{"compound": "product complex of the gas-phase reaction WF6 + Si(OOH)(OSiH3)3 → W(OOSi(OSiH3)3)F5 + HF", "system": "singlet; second reactant: a molecular model of a hydroperoxide; surface modeled: silica", "method": "PBE0-D3(BJ)//ωB97X-D3(BJ)", "remark": "not checked against measurements", "enthalpy relative to the separated reactants at 298 K [kJ/mol]": -9.5}
{"compound": "orthorhombic Hf0.5Zr0.5O2 between W(001) electrodes", "system": "O atom (bonded to 1 Zr at 1.90 Å and 1 W at 1.91 Å with an angle of 142°; 1.7 Å into the orthorhombic Hf0.5Zr0.5O2 from the electrode's outer plane that the polarization points away from) in a stack", "method": "PBEsol ΔSCF on r2SCAN geometries", "remark": "atoms' shifts narrowly missed their lab check; one small model of the interface; the oxide's binding energies are probably too high", "O 1s binding energy relative to the Fermi level, calibrated to one measured line [eV]": 530.94}
{"compound": "the gas-phase ligand exchange CuI + BH3 → CuH + BH2I", "method": "collision-limit rate theory on PBE0-D3(BJ)//ωB97X-D3(BJ)", "remark": "not checked against measurements; no saddle was found, and the real rate may be far lower; one step's saddle wasn't found in DFT", "log10 k_∞ at 100 °C (upper limit, k_∞ in cm³ molecule⁻¹ s⁻¹)": -21.0, "log10 k_∞ at 200 °C (upper limit, k_∞ in cm³ molecule⁻¹ s⁻¹)": -18.4, "log10 k_∞ at 300 °C (upper limit, k_∞ in cm³ molecule⁻¹ s⁻¹)": -16.8, "log10 k_∞ at 400 °C (upper limit, k_∞ in cm³ molecule⁻¹ s⁻¹)": -15.6}
{"compound": "non-crystalline Al2O3 with 7.2 surface OH groups per square nanometer", "system": "(dimethylamino)trimethylsilane adsorbed, cell footprint 1.11 nm²", "method": "r2SCAN+rVV10", "remark": "one patch of a glass that a learned potential made; the slab has a lower form", "shortest adsorbate–surface N–Al distance (N of the adsorbate, Al of the surface) [Å]": 2.11, "maximum adsorption-induced Si–N bond stretching in the molecule [%]": 6, "net charge of the adsorbed molecule by Bader charge analysis [e]": 0.01}